rev-vdW-DF2 predicts that solid C6H18AsCl2NSi2 (SMILES C[Si](C)(C)N([As](Cl)Cl)[Si](C)(C)C) (molecular solid crystallizing in P-1, primitive cell containing 2 formula units) has a shortest intermolecular As···H distance of 2.96 Å.